DFT results

r2SCAN+SOC gives Ca4Sb2N(100) (space group I4/mmm, #139) (7.1 Å thin film) a workfunction of 3.43 eV. DFT-PBEsol gives LaFeCN(100) (space group P4/nmm, #129) (5.4 Å thin film) a workfunction of 3.09 eV. vdW-DF-cx gives CuBiO3(100) (space group Pnma, #62) (13.2 Å thin film) a workfunction of 5.34 eV. PBEsol+SOC predicts that BaPt2Al2(100) (space group P4/nmm, #129) (6.6 Å thin film) has a workfunction of 3.44 eV. DFT-r2SCAN predicts that a (11-20) slab of IrRhZn4Si2 (roughly 8 Å in thickness, outermost Ir sites occupied by Ru) has a workfunction of 4.81 eV. DFT (LDA) predicts that a sheet of NbTi2Te6 (space group C2/m) (1 layer) has a workfunction of 4.90 eV. HISS predicts that VW2GeSi5(100) (space group Fmm2, #42) (4.5 Å thin film) has a workfunction of 4.54 eV. DFT-r2SCAN predicts that Heusler GdCu2In(110) (7.0 Å thin film) has a workfunction of 3.58 eV. DFT-r2SCAN gives a neutral Zr-site vacancy (VZr) in a sheet of ZrTe (36-atom simulation cell) (remark: doubtful) a workfunction of 3.85 eV. r2SCAN+SOC gives BaIn2Ga(010) (space group Amm2, #38) (5.0 Å thin film) a workfunction of 3.32 eV. DFT (LDA) predicts that Ta2W5(0001) (space group R-3m, #166) (19.3 Å thin film) has a workfunction of 4.45 eV. v2-sregTM gives ScTiP(101) (space group P4/nmm, #129) (13.1 Å thin film) a workfunction of 3.24 eV. DFT-HSE06 gives the (110) surface of Fe5Co3PtNi (space group P4mm) (5.8 Å film) a workfunction of 4.79 eV. OFR2 gives Sr2ZnAl3(010) (space group Cm, #8) (11.7 Å thin film) a workfunction of 3.26 eV. r2SCAN+SOC gives Mg3Y3Zn2Al(10-10) (space group P-62m, #189) (13.1 Å thin film) a workfunction of 3.16 eV. HISS gives Nb2TiMoC4(100) (space group I-4m2, #119) (11.0 Å thin film) a workfunction of 3.77 eV. r2SCAN+SOC predicts that Y2ZrP3(100) (space group I4/mmm, #139) (5.8 Å thin film) has a workfunction of 3.69 eV. DFT-PBEsol gives CaCo4As2(100) (space group P42/mnm, #136) (14.4 Å thin film) a workfunction of 4.51 eV. DFT-HSE06 gives MnAl6Si2(10-10) (space group P-62m, #189) (11.8 Å thin film) a workfunction of 3.58 eV. DFT-PBEsol gives PtIn5(100) (space group I4/mcm, #140) (3.5 Å thin film) a workfunction of 4.03 eV. DFT-PBEsol gives ReO3(10-10) (space group P6/mmm, #191) (9.3 Å thin film) a workfunction of 6.47 eV. Experimentally, ReO3 (Pm-3m) has a work function of 6.75 eV (film, polycrystalline). v2-sregTM gives CaMgBi(100) (space group I4/mmm, #139) (9.0 Å thin film) a workfunction of 3.68 eV. BEEF-vdW gives CuInGa3(010) (space group P21/m, #11) (5.8 Å thin film) a workfunction of 4.53 eV. DFT-r2SCAN gives Ca2BeN2(100) (space group I4/mmm, #139) (5.3 Å thin film) a workfunction of 3.55 eV. r2SCAN+rVV10 gives LaCo2Ga5(100) (space group Immm, #71) (9.9 Å thin film) a workfunction of 4.37 eV. DFT-r2SCAN predicts that a (10-10) slab of Nb2IrAl3 (thickness ≈ 9 Å, indices referred to the ordered cell, Ga substituted for the outermost Al) has a workfunction of 3.94 eV. DFT-PBEsol predicts that Y5RhPd4(110) (space group P4/mmm, #123) (4.9 Å thin film) has a workfunction of 3.05 eV. DFT (LDA) gives HfTaC2(100) (space group P4/nmm, #129) (6.4 Å thin film) a workfunction of 4.20 eV. optB88-vdW predicts that CoNi2InSb(11-20) (space group P-6m2, #187) (4.1 Å thin film) has a workfunction of 4.31 eV. HISS predicts that Mg6AuBi2(10-10) (space group P-62m, #189) (19.8 Å thin film) (remark: doubtful) has a workfunction of 3.83 eV. DFT-r2SCAN gives the (100) surface of VCr2Mn (space group I4/mmm) (4.0 Å film) a workfunction of 4.67 eV. DFT-r2SCAN gives Ag5Sn(010) (space group Cmmm, #65) (18.1 Å thin film) a workfunction of 4.16 eV.